Within harmonic transition-state theory on r²SCAN+rVV10//rev-vdW-DF2, the reaction CHCCHCHCCH* → CHCCHCHCC* + H* on Ru(10-11) (remark: the same calculation in rev-vdW-DF2 missed its lab check on barriers) is found to have a log10 of the forward rate coefficient in s⁻¹ at 200 °C of 7.3, a log10 of the forward rate coefficient in s⁻¹ at 300 °C of 8.3, a log10 of the forward rate coefficient in s⁻¹ at 400 °C of 9.0, a log10 k$_b$ (s⁻¹ per site, unit coverages) at 300 °C of 4.8 and a log10 of the fraction of gas-phase collisions with the surface that lead to reaction at 300 °C of 0.0.

An O atom (bonded to 2 In and 1 Ga; 3.31 Å from the defect) at an O vacancy (charge 0; the missing O was bonded to 1 In and 2 Ga; nearest metals Ga at 1.9 Å, In at 2.2 Å, Ga at 3.0 Å, In at 3.0 Å and Zn at 3.5 Å) in a-InGaZnO$_4$ was studied in LAK on r²SCAN geometries (remark: such values missed their lab check; a learned potential made the glass; includes a lasting rearrangement of the glass), where its C_Q(¹⁷O) equals 4.69 MHz.